DFT results

ωB97M-V/SMD//B3LYP-D4 run on silicon nitride wet-etch step in which aqueous H3O⁺ breaks the Si-N bond of the model cluster Si(NH2)(OH)2-NHSiH3 by acid hydrolysis, explicit solvation by 3 further H2O, 1 mol dm⁻³ etchant, by an associative mechanism (remark: this method missed its lab check; in ωB97M-V/SMD it lies below a neighboring minimum, so is no barrier from that side) finished: Gibbs free energy of the second transition state (H transfer) relative to the separated reactants at 25 °C = -4.1 kJ/mol